First-principles data

[r2SCAN+rVV10] a (101) superlattice of rutile TiO2 and HfO2, 2 and 1 cation planes in turn, stress-free, space group P21/c (remark: not checked against measurements; the rutile cell can't hold a distortion that may lower it): fraction of O character at the top of the valence band = 0.98, titanium character of the conduction-band-edge states = 0.94
[r2SCAN+rVV10] rutile TiO2/SnO2 (001) superlattice, periodic 2/1 stack of cation planes, vanishing stress tensor, sp. gr. P21/c (remark: not checked against measurements; the rutile cell can't hold a distortion that may lower it): fraction of O character at the top of the valence band = 1, titanium character of the conduction-band-edge states = 0.81, tin character of the conduction-band-edge states = 0.12, oxygen character of the conduction-band-edge states = 0.07
[r2SCAN+rVV10] rutile-type TiO2 with 2 substitutional Y on the Ti sublattice and 1 vacancy on the O sublattice per 8-formula-unit cell, most stable configuration found, (001)-oriented film, -2% in-plane biaxial strain, Imm2 symmetry (remark: not checked against measurements): fraction of O character at the top of the valence band = 0.98, titanium character of the conduction-band-edge states = 0.93, oxygen character of the conduction-band-edge states = 0.06
[r2SCAN+rVV10] rocksalt-structured MgO/BeO superlattice with (110) interfaces, periodic 2/1 stack of cation planes, vanishing stress tensor, sp. gr. P21/m (remark: not checked against measurements): fraction of O character at the top of the valence band = 0.98, oxygen character of the conduction-band-edge states = 0.52, magnesium character of the conduction-band-edge states = 0.31, beryllium character of the conduction-band-edge states = 0.17
[r2SCAN+rVV10] anatase cell of 8 TiO2 units in which lanthanum replaces 4 of the titanium atoms and 2 oxygen atoms are missing, lowest in energy of the arrangements tried, relaxed to σ_ij = 0, P21/c space group (remark: not checked against measurements; the anatase cell is probably only metastable; the anatase cell is partly reconstructed): fraction of O character at the top of the valence band = 0.96, titanium character of the conduction-band-edge states = 0.83, lanthanum character of the conduction-band-edge states = 0.09, oxygen character of the conduction-band-edge states = 0.08
[r2SCAN+rVV10] anatase TiO2 supercell of 8 formula units with 4 Al and 4 Sb substituting for Ti, lowest in energy of the arrangements tried, relaxed to σ_ij = 0, P2/c space group (remark: not checked against measurements): fraction of O character at the top of the valence band = 0.98, oxygen character of the conduction-band-edge states = 0.51, antimony character of the conduction-band-edge states = 0.40, aluminum character of the conduction-band-edge states = 0.09
[r2SCAN+rVV10] rutile TiO2/SiO2 (101) superlattice, space group P21, fully relaxed cell, 1/1 cation-plane repeat (remark: not checked against measurements): fraction of O character at the top of the valence band = 0.99, titanium character of the conduction-band-edge states = 0.86, oxygen character of the conduction-band-edge states = 0.10
[r2SCAN+rVV10] anatase TiO2 with 1 La for Ti and 1 interstitial H in 8 formula units, lowest arrangement found, stress-free, space group P1 (remark: not checked against measurements): fraction of O character at the top of the valence band = 0.96, titanium character of the conduction-band-edge states = 0.96
[r2SCAN+rVV10] Sc/F co-substituted rutile TiO2 (1 Ti-site Sc and 1 O-site F per 8 f.u.), zero-stress geometry, most favorable configuration found, SG Imm2 (remark: not checked against measurements): fraction of O character at the top of the valence band = 0.97, titanium character of the conduction-band-edge states = 0.93, oxygen character of the conduction-band-edge states = 0.06
[r2SCAN+rVV10] SrHfO3 with the perovskite structure, biaxially strained (111) film, ε = -2%, space group P21/c (remark: not checked against measurements): fraction of O character at the top of the valence band = 0.93, fraction of Hf character at the top of the valence band = 0.06, hafnium character of the conduction-band-edge states = 0.81, strontium character of the conduction-band-edge states = 0.12, oxygen character of the conduction-band-edge states = 0.07
[r2SCAN+rVV10] TiO2 in the anatase structure with Ti-site substitution of 1 Zr per 8 f.u., (101) epitaxial film at a biaxial misfit strain of +2%, P1 phase (remark: not checked against measurements): fraction of O character at the top of the valence band = 0.97, titanium character of the conduction-band-edge states = 0.97
[r2SCAN+rVV10] anatase TiO2 with 1 Y for Ti and 1 interstitial Li in 8 formula units, lowest arrangement found, stress-free, space group P1 (remark: not checked against measurements; functionals give different space groups): fraction of O character at the top of the valence band = 0.94, fraction of Ti character at the top of the valence band = 0.06, titanium character of the conduction-band-edge states = 0.97